First-principles data

Q: What does PBEsol give for Ti2HfZn (space group I4/mmm)?
A: The formation energy is -0.09 eV/atom.

Q: What does r2SCAN+D3(BJ)+SOC give for TiAl$_5$ (space group Cm)?
A: The formation energy is -0.17 eV/atom.

Task: estimate the r²SCAN result for Fe$_2$CoSn (space group F-43m).
Answer: formation energy 0.06 eV/atom

Q: What does r²SCAN give for Cd$_3$Zn$_2$SeTe$_4$ (space group I-4m2)?
A: The formation energy is -0.58 eV/atom.

Task: estimate the PET-OMAD-S+D3(BJ) (machine-learned potential) result for ScZn$_3$GaSe$_6$ (space group R3m).
Answer: formation energy -0.78 eV/atom

Task: estimate the r²SCAN result for CsRbWF$_6$ (space group P3m1).
Answer: formation energy -2.79 eV/atom

Q: What does PBEsol give for YZn$_2$SbO$_6$ (space group R3)?
A: The formation energy is -2.02 eV/atom.

Q: What does PBEsol give for CsRbZnS (space group F-43m)?
A: The formation energy is -0.46 eV/atom.